First-principles data

TiCrC (space group R3m), (11-20) surface, 5.9 Å film | PBEsol | surface energy: 3.24 J/m2
hafnium niobium platinum germanide HfNb3Pt4Ge4 (space group Pm) | r2SCAN | calculated band gap: 0.00 eV
Nb8Ni intermetallic (space group I4/mmm) | PBEsol | density of states within about 0.2 eV of the Fermi level: 0.980 states/eV per atom
Yb3Co intermetallic (space group Pnma), (100) surface, slab thickness = 14.3 Å | TM (remark: 4f levels left out) | calculated band gap: 0.00 eV